Simulation summary

We ran DFT (PBE) on Ba3ZrSn2O9 (space group P4/mmm, no. 123) (+2.4% (001) biaxial strain) (remark: doubtful) and found that its static k value is 51.8.
When Ca2ZrTiO6 (space group Pmm2) is calculated with DFT (PBE), the static k value is 24.7.
When In2AlGaP3As (space group Pmm2, no. 25) (at 2 GPa) is calculated with DFT (PBE) (remark: doubtful), the static k value is 13.2.
When ordered Ga0.5Al0.5N (space group P4/mmm, no. 123) (uniaxial strain ∥ [001]: -3%, transverse dimensions constant) is calculated with DFT (PBE), the static k value is 32.4.
When Sr2TiSnO6 (space group I4/m) (at 4 GPa) is calculated with DFT (PBE), the static k value is 30.1.
We ran DFT (PBEsol) on Be2C (space group Fm-3m, no. 225) and found that its static k value is 14.4.
We ran PBE+D3(BJ) on BeBrCl (space group Pbam, no. 55) (uniaxial [001] strain of -2%) and found that its static k value is 3.8.
When neighborite (NaMgF3) (+0.75% (001) biaxial strain) is calculated with DFT (r2SCAN), the static k value is 6.9.